DFT results

Q: What does HSE06 give for the neutral point defect Sc<sub>Ga</sub> in Sc<sub>3</sub>RhGa<sub>2</sub> (#123) (vs. pure elements, 24 atoms/cell) (remark: doubtful: it includes the strain energy of another functional's geometry)?
A: The defect formation energy is 2.10 eV.

Q: What does PBEsol give for the neutral point defect W<sub>i</sub> in WP<sub>2</sub> (#12) (36-atom supercell)?
A: The density of states within about 0.4 eV of the Fermi energy is 0.368 states/eV per atom.

Task: estimate the mBEEF result for the Pd<sub>2</sub>Au<sub>2</sub>Al(1 1 0) surface (#139) (8.2 Å slab).
Answer: density of states within about 0.2 eV of the Fermi energy 0.264 states/eV per atom

Q: What does r2SCAN+rVV10 give for the FePd<sub>3</sub>Cu(1 0 0) surface (#63) (3.9 Å slab) (remark: doubtful)?
A: The spin polarization near E<sub>F</sub> is -57.44 %.

Q: What does AM05 give for K<sub>4</sub>I<sub>3</sub>Cl (#221)?
A: The polycrystalline longitudinal sound velocity is 2.647 km s⁻¹, the isotropic aggregate V<sub>S</sub> is 1.502 km s⁻¹ and the Debye temperature from elastic wave velocities is 142.1 K.

Q: What does r2SCAN give for the neutral point defect Tl<sub>Ca</sub> in CaTl<sub>3</sub> (#221) (32-atom supercell, Ca-rich conditions)?
A: The defect formation energy is 1.84 eV.

Task: estimate the r2SCAN+D3(BJ)-ATM result for Sc<sub>2</sub>AgGa<sub>2</sub> (#127).
Answer: formation energy per atom -0.59 eV/atom

Q: What does PBEsol give for the Ba<sub>2</sub>PtPdGa<sub>6</sub>(11-20) surface (#166) (13.1 Å slab)?
A: The electron work function is 3.75 eV.